Calculated properties

Q: What does r2SCAN give for a Zn atom (bonded to 4 O; 3.92 Å from the defect) at interstitial H (charge -1; as a hydroxyl; nearest metals Ga at 2.2 Å, Ga at 2.5 Å, Zn at 2.6 Å, Zn at 2.6 Å and Zn at 2.9 Å) in amorphous Ga-Zn oxide (Ga:Zn = 1:5) (remark: not checked against measurements; a learned potential made the glass; it may ionize in a larger cell; metals trap two of the electrons, and in HSE06 such forms are almost never as stable as charge +1; without the cell's charged background, about 0.2 eV higher per unit of positive charge; with the core hole its sign may differ)?
A: The initial-state ΔBE(Zn 1s) vs. the Zn mean in the defect-free film is 0.01 eV and the initial-state Zn 1s core-level binding energy shift relative to the same atom in the defect-free structure is -0.01 eV.

Task: estimate the r2SCAN result for a Zn atom (bonded to 4 O; 3.03 Å from the defect) at an O vacancy holding two H (charge 0; as two H on metals; the missing O was bonded to 2 In and 2 Zn; nearest metals In at 2.1 Å, Zn at 2.2 Å, Zn at 2.4 Å, In at 2.8 Å and Zn at 3.0 Å) in a-InZnO (In:Zn = 1:2) (remark: not checked against measurements; a learned potential made the glass; includes a lasting rearrangement of the glass; with the core hole its sign may differ).
Answer: initial-state ΔBE(Zn 1s) vs. the Zn mean in the defect-free film 0.34 eV and initial-state Zn 1s core-level binding energy shift relative to the same atom in the defect-free structure 0.01 eV